First-principles data

| crystal | space group | method | remark | formation energy per atom [eV atom⁻¹] |
|---|---|---|---|---|
| Al₃PBi₂ | P3m1, #156 | GGA-PBEsol | - | 0.0 |
| AgGa₂AsSe₂ | I4̄m2, #119 | LDA | doubtful: it includes the strain energy of another functional's geometry | -0.3 |